Calculated properties

Task: estimate the HSE06 hybrid DFT result for the (110) surface of TbPd2Sn (space group Fm-3m) (9.5 Å film).
Answer: net magnetic moment 1.59 μB/atom

Q: What does DFT-LDA give for Co1 Ni3 Pt1(11-20) surface (space group R3m, #160) (6.4-Å-thick slab)?
A: The net magnetic moment is 0.85 μB/atom.

Task: estimate the DFT-LDA result for rocksalt CrN(001) surface (6.1-Å-thick slab) (remark: not the ground state).
Answer: net magnetic moment 1.19 μB/atom

Task: estimate the BEEF-vdW result for Co10 Mn8 Ni1 Pd1 (space group I4/mmm, #139).
Answer: net magnetic moment 1.76 μB/atom

Task: estimate the HSE06 hybrid DFT result for As4 Cs4 Cu3 Ni1 (space group P1, #1).
Answer: net magnetic moment 0.12 μB/atom

Task: estimate the DFT (PBEsol) result for the (100) surface of YFe4Ge2 (space group P42/mnm) (7.1 Å film).
Answer: net magnetic moment 0.65 μB/atom

Q: What does DFT-LDA give for Mg1 Mn1 Sc2(110) surface (space group P4/mmm, #123) (8.9-Å-thick slab)?
A: The net magnetic moment is 0.47 μB/atom.

Q: What does HISS give for Co1 Ge1 Ni1(110) surface (space group Pmc2_1, #26) (10.0-Å-thick slab)?
A: The net magnetic moment is 0.65 μB/atom.